First-principles data

Compound, Space group, Functional, Formation energy [eV/atom]
Hf3MoTi2N6, C2/m, DFT (PBEsol), -1.70